Simulation summary

stannite Cu2CdSiTe4 in I-42m, tetragonal, bromine on the tellurium site (BrTe), sublattice concentration 1/16 | ωB97X | calculated widest gap near the Fermi level 4.838 eV | calculated gap between filled and empty levels 4.838 eV | net spin moment of the cell 1 μB | largest spin moment on one atom 0.246 μB
Cd3HgZn4S8 in Pm, monoclinic, neutral mercury-on-zinc antisite (HgZn) (site 3 of 4), calculated in a cell of 32 atoms | r2SCAN+SOC | calculated widest gap near the Fermi level 1.317 eV | calculated gap between filled and empty levels 1.317 eV
zircon-type scandium arsenate | HSE06 | calculated widest gap near the Fermi level 5.848 eV | calculated gap between filled and empty levels 5.848 eV
α-triphosphorus pentanitride in C2/c, monoclinic, arsenic on the phosphorus site (AsP) (site 2 of 2), 8.33% As doping | r²SCAN | calculated widest gap near the Fermi level 3.942 eV | calculated gap between filled and empty levels 3.942 eV [expt.: P3N5 (amorphous): optical gap = 5.1 eV (film, approximate value)]
MnTeMoO6, neutral missing oxygen atom (VO) (site 3 of 3) in a sheet, calculated in a cell of 36 atoms | HSE06 | calculated widest gap near the Fermi level 2.158 eV | calculated gap between filled and empty levels 2.158 eV | net spin moment of the cell 20 μB | largest spin moment on one atom 4.433 μB
GaAl2BP4 in P3m1, trigonal, silicon on the boron site (SiB), sublattice concentration 1/4 | HSE06 (remark: doubtful: the cell isn't fully relaxed) | calculated widest gap near the Fermi level 0.547 eV | calculated gap between filled and empty levels 0.000 eV
Y7CoI12 in R-3, rhombohedral, lutetium on the yttrium site (LuY) (6-fold site), 14.3% Lu doping | PBEsol | calculated widest gap near the Fermi level 1.068 eV | calculated gap between filled and empty levels 0.183 eV
Hg2Zn2S3Se in Cm, monoclinic, iodine on the selenium site (ISe), sublattice concentration 1/4 | BLYP | calculated widest gap near the Fermi level 0.484 eV | calculated gap between filled and empty levels 0.000 eV